| Crystal | Case | Functional | Remark | Lowest-formation-energy charge state with the Fermi level at the valence band edge of amorphous Al2O3 [e] | Stable charge state with the Fermi level at the conduction band minimum of a-Al2O3 [e] |
|---|---|---|---|---|---|
| O_i near the a-Al2O3/a-SiO2 interface | 3.4 Å into the amorphous Al2O3 from interface 1, bonded to 1 O + 1 Si at charge +1, bonded to 2 Si at charge -2 | r2SCAN meta-GGA | one site in one model; shallow levels aren't counted; includes a wider rearrangement of the stack; the defect moves or rebonds away from this site | 0.00 | -2 |